Simulation summary

According to r2SCAN, a (110) slab of AuPd4Zn5 (P4/mmm) (thickness t = 8.1 Å) has a calculated energy band gap of 0.0 eV.
According to vdW-DF-cx, a (11-20) slab of H3LiMg (R-3) (thickness t = 5.0 Å) has a calculated energy band gap of 3.0 eV.
According to r2SCAN, the (110) surface of Sc4TiN5 (I4/mmm) (8.8 Å film) has a calculated energy band gap of 0.0 eV.
According to r2SCAN+SOC, the (010) surface of NbWMo4 (Cmm2) (8.9 Å film) has a calculated energy band gap of 0.0 eV.
At the LDA level, a (100) slab of Ag8Ge (I4/mmm) (thickness t = 4.3 Å) shows a calculated energy band gap of 0.0 eV.
According to r2SCAN, AlC4Ga3Lu4 (Cm) has a calculated energy band gap of 0.0 eV.
According to PBEsol, the (010) surface of K2BaCd2Te4 (C2/m) (9.2 Å film) has a calculated energy band gap of 0.9 eV.
According to HSE06, a (100) slab of InPtRh2 (I4/mmm) (thickness t = 8.0 Å) has a calculated energy band gap of 0.0 eV.
According to HSE06, a (001) slab of Ag2F5Zn (Cmcm) (thickness t = 10.6 Å) has a calculated energy band gap of 0.0 eV.
According to PBEsol, a (10-10) slab of AlAs6In5 (P31m) (thickness t = 19.1 Å) has a calculated energy band gap of 0.6 eV.
According to HISS, CaZn3Ga (I4mm) has a calculated energy band gap of 0.0 eV.
At the HSE06 level, a (100) film of CaMgGa2Al (about 11 Å thick, with In for the outermost Al) shows a calculated energy band gap of 0.0 eV.
According to HSE06, W4Mo5 (I4/mmm) has a calculated energy band gap of 0.0 eV.
According to HSE06, a (100) slab of AcAsOZn (P4/nmm) (thickness t = 8.3 Å) has a calculated energy band gap of 1.7 eV.
At the PBEsol+SOC level, CoFe2 (P-3m1) shows a calculated energy band gap of 0.0 eV.
According to HSE06, MgPd3Sc2 (P4/mmm) has a calculated energy band gap of 0.0 eV.
At the HSE06 level, a (110) slab of Hf2N5TiZr2 (I4mm) (thickness t = 4.5 Å) shows a calculated energy band gap of 0.0 eV.
At the SOGGA level, a (100) slab of AgBiIn (Immm) (thickness t = 6.2 Å) shows a calculated energy band gap of 0.0 eV.
According to vdW-DF3-opt1, a film, in (001) orientation, of CaGe4In2Ir4 (thickness t ≈ 13 Å (ordered-cell indices), Pb substitution at the outermost Ge sites) has a calculated energy band gap of 0.0 eV.
At the HSEsol level, Al3CaCu2 (P6/mmm) shows a calculated energy band gap of 0.0 eV.
According to OFR2, Nb3Ni2 (I4/mmm) has a calculated energy band gap of 0.0 eV.
According to HSE06+D3, a sheet of Sb4STe5 (C2/m) (2 layers) has a calculated energy band gap of 0.7 eV.
According to HISS, a (111) slab of NbW (Fd-3m) (thickness t = 14.8 Å) has a calculated energy band gap of 0.0 eV.
At the HSE06 level, a (110) slab of H6K3Re (Fm-3m) (thickness t = 9.0 Å) (remark: doubtful) shows a calculated energy band gap of 0.6 eV.